{"compound": "Fe1 Nb15 O11", "space_group": "No. 123", "system": "double counting: following, bands: pbesol, kelvin: 600", "method": "PBEsol+DMFT at 600 K", "DMFT magnetic-ion character of the band-edge states (lesser of the two edge values, 0 if there is no gap or a broad band defines it) [%]": 0.00}
{"compound": "Cr2 N1 Zn1", "space_group": "No. 194", "system": "double counting: following, bands: r2scan, kelvin: 600", "method": "r2SCAN+DMFT at 600 K", "DMFT magnetic-ion character of the band-edge states (lesser of the two edge values, 0 if there is no gap or a broad band defines it) [%]": 0.00}
{"compound": "Nb13 O15 V2", "space_group": "No. 123", "system": "double counting: following, bands: r2scan, kelvin: 600", "method": "r2SCAN+DMFT at 600 K", "DMFT magnetic-ion character of the band-edge states (lesser of the two edge values, 0 if there is no gap or a broad band defines it) [%]": 0.00}
{"compound": "Al1 Cr2 Ru3", "space_group": "No. 164", "system": "double counting: fixed, bands: r2scan, kelvin: 600", "method": "r2SCAN+DMFT at 600 K with a fixed double counting", "DMFT magnetic-ion character of the band-edge states (lesser of the two edge values, 0 if there is no gap or a broad band defines it) [%]": 0.00}
{"compound": "Sr4Ti3VN8", "space_group": "P4mm", "system": "double counting: fixed, bands: pbesol, kelvin: 600", "method": "PBEsol+DMFT at 600 K with a fixed double counting", "DMFT magnetic-ion character of the band-edge states (lesser of the two edge values, 0 if there is no gap or a broad band defines it) [%]": 0.00}
{"compound": "Ni1 Pd1", "space_group": "No. 187", "system": "u: 4.0, double counting: fixed, bands: pbesol, kelvin: 600", "method": "PBEsol+DMFT at 600 K with U = 4 eV and a fixed double counting", "DMFT magnetic-ion character of the band-edge states (lesser of the two edge values, 0 if there is no gap or a broad band defines it) [%]": 0.00}
{"compound": "C6 Ca1 Fe3 La2", "space_group": "No. 38", "system": "double counting: fixed, bands: r2scan, kelvin: 600", "method": "r2SCAN+DMFT at 600 K with a fixed double counting", "DMFT magnetic-ion character of the band-edge states (lesser of the two edge values, 0 if there is no gap or a broad band defines it) [%]": 0.00}
{"compound": "O7 Si2 Ti2", "space_group": "No. 2", "system": "double counting: following, bands: r2scan, kelvin: 600", "method": "r2SCAN+DMFT at 600 K", "DMFT magnetic-ion character of the band-edge states (lesser of the two edge values, 0 if there is no gap or a broad band defines it) [%]": 91}
{"compound": "palladium ditelluride", "space_group": "No. 205", "system": "double counting: fixed, bands: pbesol, kelvin: 600", "method": "PBEsol+DMFT at 600 K with a fixed double counting", "DMFT magnetic-ion character of the band-edge states (lesser of the two edge values, 0 if there is no gap or a broad band defines it) [%]": 0.00}
{"compound": "Mn1 Nb2", "space_group": "No. 139", "system": "double counting: fixed, bands: r2scan, kelvin: 600", "method": "r2SCAN+DMFT at 600 K with a fixed double counting", "DMFT magnetic-ion character of the band-edge states (lesser of the two edge values, 0 if there is no gap or a broad band defines it) [%]": 0.00}
{"compound": "Ni9 Sn1", "space_group": "No. 65", "system": "double counting: fixed, bands: pbesol, kelvin: 600", "method": "PBEsol+DMFT at 600 K with a fixed double counting", "DMFT magnetic-ion character of the band-edge states (lesser of the two edge values, 0 if there is no gap or a broad band defines it) [%]": 0.00}
{"compound": "Ti3Ta2C4", "space_group": "C2/m", "method": "r2SCAN+DMFT at 600 K with a fixed double counting", "DMFT magnetic-ion character of the band-edge states (lesser of the two edge values, 0 if there is no gap or a broad band defines it) [%]": 0.00}